Calculations on MgHg₃Te₄ (#38) (cell parameters taken from CdHg₃Te₄) with PET-OMat-S (machine-learned potential) yield a lowest optical phonon at the zone centre (negative if imaginary) of 18.67 cm⁻¹.

Calculations on Ba₂CuS₃ (#71) with HSE12 yield a lowest optical phonon at the zone centre (negative if imaginary) of 63.14 cm⁻¹.

Calculations on In2Ga3As5 (I-4m2) with SevenNet-l3i5 (machine-learned potential) yield a lowest optical phonon at the zone centre (negative if imaginary) of 45.83 cm⁻¹.

With DFT (PBEsol), we obtain for rutile RuO₂ a lowest optical phonon at the zone centre (negative if imaginary) of 180.0 cm⁻¹.

Calculations on Cd₄S₃Se (#139) (uniaxial [100] strain of -2%) with MACE-MPA-0 (machine-learned potential) yield a lowest optical phonon at the zone centre (negative if imaginary) of 40.27 cm⁻¹.

With r2SCAN meta-GGA, we obtain for ZrFeRhGa (#216) a lowest optical phonon at the zone centre (negative if imaginary) of 190.1 cm⁻¹.

Calculations on Ge₂STe (#160) (at 2 gigapascals) with r2SCAN+rVV10 yield a lowest optical phonon at the zone centre (negative if imaginary) of 66.35 cm⁻¹.

Calculations on Ti₈Fe₂ZnCd (#139) (uniaxial [001] strain of -0.75%) with PET-OMat-S (machine-learned potential) yield a lowest optical phonon at the zone centre (negative if imaginary) of 102.4 cm⁻¹.

With r2SCAN meta-GGA, we obtain for LiInGeF6 (P312) a lowest optical phonon at the zone centre (negative if imaginary) of 48.94 cm⁻¹, a mean electronic relative permittivity of 2.446, a long-wavelength refractive index (mean over directions) of 1.564 and a birefringence (extraordinary less ordinary index) of 0.020.

With DFT (PBEsol), we obtain for CsNa2RhCl6 (R-3) (at 8 GPa) a lowest optical phonon at the zone centre (negative if imaginary) of 57.96 cm⁻¹, a mean electronic relative permittivity of 3.813, a long-wavelength refractive index (mean over directions) of 1.953 and a birefringence (extraordinary less ordinary index) of -0.077.

Calculations on MnAgZnIn (#99) (uniaxial [110] strain of -0.75%) with r2SCAN meta-GGA yield a lowest optical phonon at the zone centre (negative if imaginary) of 74.66 cm⁻¹.

With r2SCAN meta-GGA, we obtain for cubic SnO₂ (#205) a lowest optical phonon at the zone centre (negative if imaginary) of 109.9 cm⁻¹.

Calculations on InGaAlN₃ (#186) with PET-OMat-S (machine-learned potential) yield a lowest optical phonon at the zone centre (negative if imaginary) of 58.18 cm⁻¹.

With HSE06 hybrid DFT, we obtain for CoSb2-type IrN₂ (uniaxial [010] strain of +1.2%) a lowest optical phonon at the zone centre (negative if imaginary) of 182.0 cm⁻¹.

With HSE06 hybrid DFT, we obtain for ZrAgGa2 (P4/mmm) a lowest optical phonon at the zone centre (negative if imaginary) of 93.48 cm⁻¹.

With DFT (PBEsol), we obtain for Sc₂InAl₂N₅ (#166) a lowest optical phonon at the zone centre (negative if imaginary) of 99.67 cm⁻¹, a mean electronic relative permittivity of 8.512, a lattice thermal conductivity across the c axis at 300 K of 13.56 W/(m K) and a long-wavelength refractive index (mean over directions) of 2.917.

Calculations on Cs₂KNaOI₂ (#71) (biaxially strained by +2.4% in the (001) plane, cell otherwise fixed) with DFT (PBEsol) yield a lowest optical phonon at the zone centre (negative if imaginary) of 24.81 cm⁻¹, a mean electronic relative permittivity of 3.198 and a long-wavelength refractive index (mean over directions) of 1.788.

Calculations on K₂Li₂PtO₄ (#12) (uniaxial [001] strain of +0.5%) with r2SCAN meta-GGA yield a lowest optical phonon at the zone centre (negative if imaginary) of 90.61 cm⁻¹.

Calculations on Lu₂CuAu (#225) (cell parameters taken from Y₂CuAu) with DFT (PBEsol) yield a lowest optical phonon at the zone centre (negative if imaginary) of 50.95 cm⁻¹.

Calculations on CsZn₄P₃ (#123) (uniaxial [001] strain of +1.2%) with DFT (PBEsol) yield a lowest optical phonon at the zone centre (negative if imaginary) of 48.04 cm⁻¹.

With r2SCAN meta-GGA, we obtain for Ag₃H₂F (#71) (at 1.5 gigapascals) a lowest optical phonon at the zone centre (negative if imaginary) of -87.69 cm⁻¹.

With DFT (PBEsol), we obtain for cubic CaZrF₆ (#225) (+2.4% (001) biaxial strain) a lowest optical phonon at the zone centre (negative if imaginary) of 56.91 cm⁻¹, a mean electronic relative permittivity of 1.957, a long-wavelength refractive index (mean over directions) of 1.399 and a birefringence (extraordinary less ordinary index) of 0.001.

Calculations on AgInSn₂ (#25) with HSE06 hybrid DFT (remark: doubtful: it relaxed to a cell whose proportions differ from the given one's by over 8%) yield a lowest optical phonon at the zone centre (negative if imaginary) of 39.82 cm⁻¹.

Calculations on Pb₂Nb₂O₇ (#12) with DFT (PBEsol) yield a lowest optical phonon at the zone centre (negative if imaginary) of -66.94 cm⁻¹, a mean electronic relative permittivity of 5.686 and a long-wavelength refractive index (mean over directions) of 2.385.

Calculations on ScHf₃C₂S₂ (#156) with DFT (PBEsol) yield a lowest optical phonon at the zone centre (negative if imaginary) of 80.82 cm⁻¹, a resistivity from phonons at 300 K (in the basal plane) of 21.08 μΩ cm, a resistivity from phonons at 300 K (along c) of 67.46 μΩ cm, an electron-phonon coupling constant λ of 0.307 and an electrons' mean free path at 300 K of 7.552 nm.

Calculations on ScAu₂Sn (#123) with HSE06 hybrid DFT yield a lowest optical phonon at the zone centre (negative if imaginary) of 35.85 cm⁻¹.

With PET-OMAD-S (machine-learned potential), we obtain for In₄GaSb₅ (#44) (biaxially strained by +2.4% in the (001) plane, cell otherwise fixed) a lowest optical phonon at the zone centre (negative if imaginary) of 36.52 cm⁻¹.

With r2SCAN meta-GGA, we obtain for Ni₄MgSb (#12) (cell parameters taken from Ni₄ZnSb) a lowest optical phonon at the zone centre (negative if imaginary) of 30.50 cm⁻¹.

Calculations on Mg₂PN₃ (#36) (uniaxial [001] strain of +1%) with r2SCAN meta-GGA yield a lowest optical phonon at the zone centre (negative if imaginary) of 237.4 cm⁻¹, a mean electronic relative permittivity of 3.973 and a long-wavelength refractive index (mean over directions) of 1.993.

Calculations on PtFe₂ (#225) with HSE06 hybrid DFT yield a lowest optical phonon at the zone centre (negative if imaginary) of 191.2 cm⁻¹.

Calculations on KNa₂TlBrCl₃ (#6) with HSE06 hybrid DFT yield a lowest optical phonon at the zone centre (negative if imaginary) of 45.88 cm⁻¹.

Calculations on Ti₂WRu (#225) with PET-OMat-S (machine-learned potential) yield a lowest optical phonon at the zone centre (negative if imaginary) of 140.5 cm⁻¹.